Calculated properties

Crystal & Case & Functional & Remark & Relative energy (wurtzite film = 0) [meV per formula unit] \\
\hline
layered hexagonal AlN alloyed with Ca and Si (8.33% and 8.33% of the cation sublattice, respectively), flat layers imposed & in-plane cell vectors of the wurtzite phase's (0001) plane scaled by -1% biaxial strain, one special quasi-random Al$_{40}$Ca$_{4}$Si$_{4}$N$_{48}$ cell & HSE06 on r2SCAN+rVV10 geometries & not checked against measurements & 543.5 \\
B-substituted Al$_{0.67}$Sc$_{0.33}$N in the layered hexagonal phase, kept flat, with B at 8.33% cation-site occupancy & in-plane cell vectors of the wurtzite phase's (0001) plane scaled by 0% biaxial strain, one special quasi-random Al$_{28}$Sc$_{16}$B$_{4}$N$_{48}$ cell & r²SCAN & not checked against measurements & 200.7 \\
Lu-substituted AlN in the layered hexagonal phase, kept flat, with Lu at 16.7% cation-site occupancy & in-plane cell vectors of the wurtzite phase's (0001) plane scaled by -2% biaxial strain, one special quasi-random Al$_{40}$Lu$_{8}$N$_{48}$ cell & GGA-PBEsol & not checked against measurements & 493.8 \\
Lu-substituted GaN in the layered hexagonal phase, kept flat, with Lu at 16.7% cation-site occupancy & in-plane cell vectors of the wurtzite phase's (0001) plane scaled by +1% biaxial strain, one special quasi-random Ga$_{40}$Lu$_{8}$N$_{48}$ cell & HSE06 on r2SCAN+rVV10 geometries & not checked against measurements & 416.7 \\